| Formula | Space group | System | Method | Remark | Result |
|---|---|---|---|---|---|
| Se₅Te | C2 | (010) plane strained biaxially by +3% | PBE+D3(BJ) | - | calculated smallest direct gap 0.201 eV |
| Li₃InGa₂S₆ | - | freestanding sheet | PET-OMat-S (machine-learned potential) | - | energy of formation -0.83 eV/atom |
| Al₆P₅As | P-4m2 | at 3 GPa | PBE+D3(BJ) | - | calculated band gap 1.31 eV |
| hcp rhenium | P6₃/mmc | uniaxially strained by -1.6% along [1-100] | EAM (force field) | without LO-TO splitting | top optical phonon 249 cm-1 |